Crystal  System  Method  Remark  Result
short-circuited TiN(111)/Pca2_1-Hf0.5Zr0.5O2(001)/TiN(111) heterostructure with each electrode terminated by its Ti plane  8 cation planes thick, ordered alloy, rock-salt TiN strained to fit the film, abrupt single-domain model, polarization counted from cubic fluorite, with 1 O added for each outermost cation at its top interface, at the bottom electrode  RPBE on r²SCAN+rVV10 geometries  the same calculation in r2SCAN+rVV10 missed its lab check; a band edge is near the Fermi level in r2SCAN+rVV10, so carriers may spill into the film; includes any change in the interface's bonding  ΔφBn on switching P from pointing toward the electrode to pointing away from it 0.37 eV
diamond (C)  Cu interstitial (Cu_i), charge +1  HSE06 (partly with r²SCAN force constants) + T-matrix  not checked against measurements; from a small supercell, whose images affect the defect strongly  phonon-scattering resonance frequency f_res 3.2 THz
corundum (Al2O3)  substitutional S on the O site (S_O), net spin 1 μB at charge +3 and 0 μB at charge +2, in a metastable form at charge +2  DD-r²SCAN  it has rearranged away from the named sites; one charge is never the lowest (negative U); such values missed their lab check  E(q = +3, Req of q = +2) − E(q = +3, Req of q = +3) 2.03 eV; E(q = +2, Req of q = +3) − E(q = +2, Req of q = +2) 2.91 eV
substitutional Rh on the W site in freestanding 2H-WS2 monolayer  -  dielectric-dependent range-separated hybrid r²SCAN  -  preferred charge state when the Fermi level lies at the middle of the band gap 0.00 e; highest stable charge state 1 e; lowest thermodynamically stable charge state -1 e
H3PO4-facilitated splitting of the Si–N linkage of Si(NH2)F2-NHSiH3 (a molecular model of silicon nitride) by water in aqueous media  3 further explicit waters, etchant at 1 mol/L, associative path  ωB97M-V/SMD//B3LYP-D4  this method missed its lab check  electronic energy of the sixth intermediate relative to the separated reactants (adduct) -134.3 kJ/mol; electronic energy of the seventh transition state relative to the separated reactants (H transfer) -131.2 kJ/mol; electronic energy of the seventh intermediate relative to the separated reactants (adduct) -138.7 kJ/mol; electronic energy of the eighth transition state relative to the separated reactants (Si-N breaks) -87.2 kJ/mol; relative electronic energy of the product complex (separated reactants set to zero) -143.2 kJ mol⁻¹
SiCl3I_ads → SiCl3_ads + I_ads on silicon-terminated Mo3Si(110)  -  harmonic transition-state theory on RPBE//rev-vdW-DF2  DFT didn't follow the whole path  log10 of the reverse reaction rate per site in s⁻¹ at unit coverages and 300 °C -0.5; common logarithm of the reaction probability per molecule striking the surface from the gas at 300 °C -9.4
ZnO  S-Sn pair (S_O–Sn_Zn), charge +2, atom: O with 1 Sn at 2.01 Å and 3 Zn at 2.03 to 2.07 Å, 2.0 Å from the defect  PBEsol ΔSCF on r²SCAN geometries  such values missed their lab check  O 1s binding energy shift with respect to the pristine bulk 1.21 eV
slab of Si0.5Ge0.5(100)-(2×1) with one H at each end of every surface dimer  recoil ejection of H from the surface, kick along the outward normal to the H atom, which has 1 H-Ge bond to the surface and is outermost, 1.22 nm² cell at 0 K, one trajectory after a recoil of 3.324 eV  r²SCAN molecular dynamics  -  peak retarding force on the recoiling hydrogen atom 2.62 eV/Å; displacement of H along the outward surface normal at the maximum restoring force 0.53 Å; exit angle relative to the surface normal as the hydrogen breaks free 26 degrees; E∥ of H as it clears the surface 0.04 eV; Ek(slab) when the H gets clear of the surface 0.02 eV; displacement of the most displaced slab atom as the hydrogen atom clears the surface 0.03 Å